Within r²SCAN, the point defect P_i in cubic Mo in Im-3m, #229 (most stable site, P next to 6 Mo) is found to have a closest P-Mo contact of 2.16 angstrom and a distance from P to the nearest ideal Mo lattice site of 1.58 angstrom.